MoReSe4, sheet, -0.5% biaxial strain in its plane / DFT (LDA) / density of electronic states g(E) within roughly 0.2 eV on either side of the Fermi level: 0.398 states/eV per atom / strain energy: 0.746 meV per atom / avg. in-plane σ2D (tension > 0): -0.654 N/m
PbSi3C [C2/m, monoclinic], at 4 GPa / r2SCAN+rVV10 / density of electronic states g(E) within roughly 0.2 eV on either side of the Fermi level: 0.185 states/eV per atom
BiVC2 [P3m1, trigonal] / DFT (PBE) / density of electronic states g(E) within roughly 0.2 eV on either side of the Fermi level: 0.478 states/eV per atom
SbNbP2Cl2 [P3m1, trigonal] / PBE+D3(BJ) / density of electronic states g(E) within roughly 0.2 eV on either side of the Fermi level: 0.542 states/eV per atom
nickel(II) sulfide [P63/mmc, hexagonal], on the lattice of NiSe / rSCAN / density of electronic states g(E) within roughly 0.2 eV on either side of the Fermi level: 0.845 states/eV per atom / average vF: 2.436 10⁵ m/s / near-EF spin polarization: -5.46 % / maximum local spin moment: 1.185 μ_B; vs measured: unstrained NiS (nickel arsenide structure, P63/mmc): ordered moment 1.7 μB (for Ni, low-temperature antiferromagnetic phase)
Nb6GaSn [Pm-3, cubic] / DFT (PBE) (remark: doubtful: the k-mesh, or the interpolation on it, may be too coarse) / density of electronic states g(E) within roughly 0.2 eV on either side of the Fermi level: 1.572 states/eV per atom
Nb2RuCu [P4/mmm], -2% uniaxial strain along [001] / DFT (PBEsol) / density of electronic states g(E) within roughly 0.2 eV on either side of the Fermi level: 0.799 states/eV per atom / average vF: 3.062 10⁵ m/s / strain energy: 1.947 meV per atom / uniaxial stress (+ tensile, − compressive): -2.113 GPa
CoNiGe4 [R-3m], -0.5% uniaxial strain along [0001] / DFT (LDA) / density of electronic states g(E) within roughly 0.2 eV on either side of the Fermi level: 0.316 states/eV per atom / strain energy: 0.129 meV per atom / uniaxial stress (+ tensile, − compressive): -0.678 GPa
Ru2NbVN4 [Cm, monoclinic], -1.2% biaxial strain in the (001) plane / DFT (PBE) / density of electronic states g(E) within roughly 0.2 eV on either side of the Fermi level: 0.500 states/eV per atom / strain energy: 3.947 meV per atom / mean in-plane stress (negative in compression): -5.352 GPa
RhPt [P4/mmm, tetragonal] / DFT (PBEsol) / density of electronic states g(E) within roughly 0.2 eV on either side of the Fermi level: 1.719 states/eV per atom
SnSi3C2Ge2 [P3m1] / GFN1-xTB (tight binding) / density of electronic states g(E) within roughly 0.2 eV on either side of the Fermi level: 0.112 states/eV per atom
Mo4Cr2CN [P-3m1] / PW91 (remark: doubtful) / density of electronic states g(E) within roughly 0.2 eV on either side of the Fermi level: 0.771 states/eV per atom
HfZrCN [R3m, rhombohedral], +3% biaxial strain in the (0001) plane / DFT (PBEsol) / density of electronic states g(E) within roughly 0.2 eV on either side of the Fermi level: 0.247 states/eV per atom / average vF: 8.220 10⁵ m/s / strain energy: 34.51 meV per atom / mean in-plane stress (negative in compression): 14.80 GPa
MnFeNi6 [P4/mmm], +1% biaxial strain in the (100) plane / DFT (PBE) / density of electronic states g(E) within roughly 0.2 eV on either side of the Fermi level: 0.706 states/eV per atom / near-EF spin polarization: -43.00 % / maximum local spin moment: 3.305 μ_B / strain energy: 1.458 meV per atom
FeB-type hafnium monosilicide, +1.5% shear strain between [010] and [100] / DFT (PBEsol) / density of electronic states g(E) within roughly 0.2 eV on either side of the Fermi level: 0.217 states/eV per atom
BiTiO3 [Pm-3m, cubic] / PBEsol+U / density of electronic states g(E) within roughly 0.2 eV on either side of the Fermi level: 0.446 states/eV per atom
MnP-type NiSi [Pnma], +2.4% biaxial strain in the (100) plane / DFT (PBE) / density of electronic states g(E) within roughly 0.2 eV on either side of the Fermi level: 0.310 states/eV per atom / strain energy: 11.83 meV per atom / mean in-plane stress (negative in compression): 6.326 GPa
bcc cadmium / r2SCAN+D3(BJ) / density of electronic states g(E) within roughly 0.2 eV on either side of the Fermi level: 0.392 states/eV per atom
Hf2ZrTi2N5 [Imm2, orthorhombic], +1.6% biaxial strain in the (100) plane / DFT (PBEsol) / density of electronic states g(E) within roughly 0.2 eV on either side of the Fermi level: 0.400 states/eV per atom
SiC [P3m1] / optB88-vdW / density of electronic states g(E) within roughly 0.2 eV on either side of the Fermi level: 0.166 states/eV per atom
LaRu3Si2 [P6/mmm] / DFT (PBEsol) / density of electronic states g(E) within roughly 0.2 eV on either side of the Fermi level: 0.916 states/eV per atom
Ga4As2NSb [Pm] / DFT (PBE) / density of electronic states g(E) within roughly 0.2 eV on either side of the Fermi level: 0.103 states/eV per atom
Sr2TaSnO6 [P4/mmm, tetragonal], at 5 GPa / DFT (r2SCAN) / density of electronic states g(E) within roughly 0.2 eV on either side of the Fermi level: 0.233 states/eV per atom
MoN [I4/mmm] / PBE+D2 / density of electronic states g(E) within roughly 0.2 eV on either side of the Fermi level: 0.478 states/eV per atom